First-principles data

We ran DFT-LDA on rhombohedral La₂GeBr₂ [R3̄m] and found that its mean electron mass is 0.35 m_e.

We ran AK13 on trigonal YSiTe₃ [P3̄1m] and found that its mean electron mass is 0.56 m_e.

We ran DFT-LDA on orthorhombic C₂₆H₁₈N₄Ni [Cmc2₁] (P = 3 GPa) and found that its mean electron mass is 1.98 m_e.

When Na2SeO4 [Cmcm] (+1.5% uniaxial strain along [010]) is calculated with r²SCAN, the mean electron mass is 0.56 m_e.

We ran r2SCAN+rVV10 on trigonal ordered In₀.₂₅Ga₀.₇₅P [P3m1] and found that its mean electron mass is 0.19 m_e.

When orthorhombic CH₂ClI [Pna2₁] (ε_biax = +1% in the (001) plane) is calculated with r2SCAN+D3(BJ), the mean electron mass is 1.44 m_e.

When cubic BaSnO3 [Pm-3m] is calculated with WC, the mean electron mass is 0.14 m_e. Experimentally, BaSnO3 (Pm-3m) has an electron mass of 0.4 m_e (film, 298 K, from thermopower versus carrier density, La-doped, thermopower modulation).

When rhombohedral Rh₄Sb₄SeS₃ [R3] is calculated with SCAN+rVV10, the mean electron mass is 1.92 m_e.

We ran r2SCAN+SOC on rhombohedral CsBiSSe [R3m] (ε_biax = -1.6% in the (0001) plane) and found that its mean electron mass is 0.25 m_e.

When monoclinic C₆F₄BrNO [P2₁] is calculated with r2SCAN+D3(BJ) (remark: doubtful: two programs disagree under rVV10), the mean electron mass is 3.38 m_e.

When monoclinic NaAl₂S₃I [Cm] (in the AgAl₂S₃I lattice) is calculated with HSE, the mean electron mass is 0.38 m_e.

We ran GGA-PBEsol on orthorhombic Sc₂TiO₅ [Cmcm] (+2.4% (001) biaxial strain, out-of-plane dimension fixed) (remark: doubtful) and found that its mean electron mass is 3.75 m_e.